DFT results

- non-crystalline TiO₂, one Ar atom, at one cell's bottleneck, in a ring of 5 Ti and 5 O atoms, centred 1.62 Å from the nearest atom of the undisturbed glass, closest contact Ar to O 2.44 Å, at the transition state: r²SCAN+rVV10 (remark: a learned potential made the glass; bonds of the glass change) Bader charge of Ar 0.01 e, largest displacement of an atom of the glass 0.88 Å, strain energy of the glass 1.80 eV
- the reaction chd* → cyclo[CH2CHCHCHCHCH]* + H* on Al-terminated RuAl(100), chd: 1,3-cyclohexadiene: optB88-vdW//rev-vdW-DF2 (remark: the same calculation in rev-vdW-DF2 missed its lab check; the program warned about an electronic state) activation barrier from the adsorbed reactant 1.07 eV, energy of the transition state relative to the gas-phase reactant -0.75 eV
- B2 nickel monoaluminide in Pm-3m, Al-site Sb (SbAl): r²SCAN (remark: not checked against measurements) relaxation volume 7.9 Å³, slope of the formation energy with tensile biaxial strain in the (001) plane -62 meV/%, slope of the formation energy with tensile strain under uniaxial stress along [100] -19 meV/%
- bare Ru(0001) substrate, ordered monolayer of the thiol C12H23F3S (R-SH → RS* + ½ H2, R = 12,12,12-trifluorododecyl), 4.54 molecules per nm², 2 per cell: rev-vdW-DF2 (remark: this kind of calculation missed its lab check; such tilts were far too large) mean tilt of the tails from the surface normal 38 degrees
- reaction of adsorbed cyclo[CCHCHCHCHCH] with adsorbed O to adsorbed cyclo[CCCHCHCHCH] and OH on Mo(110): RPBE//rev-vdW-DF2 (remark: not checked against measurements) reaction energy (each species adsorbed separately) 0.34 eV
- atomic H adsorbed on Si-terminated tetragonal MoSi2(112) precovered with 4.8 Cl per nm², 1.24 nm² cell: optB88-vdW//rev-vdW-DF2 (remark: the same calculation in rev-vdW-DF2 missed its lab check on clean surfaces) formation energy (against H2(g)) -0.19 eV, change in adsorption energy from the clean surface (positive if weaker) 0.35 eV
- Sc-substituted polar orthorhombic HfO₂ with Sc on 6.25% of cation sites and 1.56% of the O sites vacant to compensate it, clamped to the polar phase's (001) plane at -3% biaxial strain, in its own lowest orientation, one quasi-random Hf30Sc2O63 cell: r²SCAN+rVV10 mean Bader charge of Sc 2.11 e, mean Bader charge of Hf 2.72 e, mean Bader charge of O -1.36 e
- wurtzite gallium(III) nitride in P6₃mc, interstitial H atom paired with a Ga vacancy defect (Hᵢ–v_Ga), charge +1, spin 3/2, about Cs symmetry, nucleus: N with 4 Ga at 1.94 to 1.96 Å, 2.99 Å from the atom with the most spin, mean of 4 alike: r²SCAN on HSE06 geometries (remark: a state with opposed spins is lower; the ground state is unsure) quadrupole coupling eQVzz/h of ¹⁴N 0.24 MHz, net spin on the atom (in its Voronoi cell) 0.051 electrons
- GaSe/Ga₂Se₃ heterobilayer with polar α-In₂Se₃-type Ga₂Se₃, 1×1 on 1×1 cells, the polar layer strained to fit, the polar layer's dipole towards GaSe, which lies on its fourfold side: HSE06 on r²SCAN+rVV10 geometries (remark: not checked against measurements) theoretical band gap 1.71 eV
- an extra Co atom in borosilicate glass with four B to 15 Si, charge 0, mean over cells: DD-PBE0 on r²SCAN geometries (remark: not checked against measurements; the glass is a bond-switching model; an electronic state is unsure) barrier to migrate 10 Å from its lowest site 1.39 eV
- amorphous In-Zn oxide (In:Zn = 1:5), O atom (bonded to 1 In and 3 Zn at 1.96 to 2.14 Å), defect-free, quenched sample 1: LAK on r²SCAN geometries (remark: such values missed their lab check; a learned potential made the glass) quadrupole coupling C_Q of ¹⁷O -1.96 MHz
- gaseous Hf(NMe2)4: PBE0-D3(BJ) dipole moment 0.01 D, HOMO energy -5.77 eV, theoretical HOMO-LUMO gap 5.47 eV, zero-point energy 851.6 kJ/mol, standard entropy at 298 K 632 J/(mol K), harmonic wavenumber of the strongest infrared band 2962 cm-1